| Crystal | Space group | Case | Method | Remark | Specific surface energy [J/m^2] |
|---|---|---|---|---|---|
| (100)-oriented Ge2La2NSc2 surface | I4/mmm, tetragonal | slab thickness = 6.5 Å | DFT-PBEsol | - | 1.5 |
| (001)-oriented As4Si2Sr3 surface | C2/c, monoclinic | slab thickness = 9.3 Å | DFT (LDA) | doubtful: it includes the strain energy of another functional's geometry | 0.6 |
| (0001)-oriented FePt3 surface | P63/mmc, hexagonal | slab thickness = 8.9 Å | DFT (r2SCAN) | - | 1.7 |
| (100)-oriented Pt2SnSr2 surface | C2/c, monoclinic | slab thickness = 9.8 Å | r2SCAN+SOC | doubtful: it includes the strain energy of another functional's geometry | 0.8 |
| LaOH | F-43m | (110) surface, 7.9 Å film | DFT-PBEsol | - | 0.8 |
| titanium diselenide (TiSe2) | Fd-3m, cubic | (001) surface, slab thickness = 12.6 Å | optB86b-vdW | doubtful: it includes the strain energy of another functional's geometry | 0.6 |
| (100)-oriented Ga4SrY surface | I-4m2, tetragonal | slab thickness = 6.3 Å | hybrid DFT (HSE06) | doubtful: it includes the strain energy of another functional's geometry | 1.0 |
| (010)-oriented Hf2S3 surface | C2/m, monoclinic | slab thickness = 10.6 Å | hybrid DFT (HSE06) | doubtful: it includes the strain energy of another functional's geometry | 0.7 |
| Sr2AsCl | R-3m | (11-20) surface, 11.1 Å film | HISS | doubtful: it includes the strain energy of another functional's geometry | 0.7 |
| (110)-oriented IrY8Zn2 surface | C2/m, monoclinic | slab thickness = 9.6 Å | hybrid DFT (HSE06) | doubtful: it includes the strain energy of another functional's geometry | 1.0 |
| MgSc2Hf | R-3m | (10-10) surface, 9.2 Å film | DFT (LDA) | doubtful: it includes the strain energy of another functional's geometry | 1.5 |
| (11-20)-oriented CMo2N2Ta surface | P-6m2, hexagonal | slab thickness = 8.7 Å | DFT-PBEsol | - | 3.2 |